crystal, space group, case, method, remark, E_vac − E_CBM [eV]
Rb2LiVCl6, C2/m, "(010) surface, ending in 2 Cl over Rb2LiVCl2, from the bulk band edges", r2SCAN+U, -, 5.29
NaTb(SO4)2·H2O(11-20) surface, P3121, "outermost layer 2 O, subsurface 2 O and 2 O, from the bulk band edges", HSE06 hybrid DFT, 4f levels left out, 1.04
ZrSiO4, I41/amd, "(110) surface, ending in 2 O over ZrSi, from the bulk band edges", r2SCAN meta-GGA, -, 3.19
V2Te2O9, Fdd2, "(010) surface, ending in O over O and V, from the bulk band edges", r2SCAN meta-GGA, -, 6.18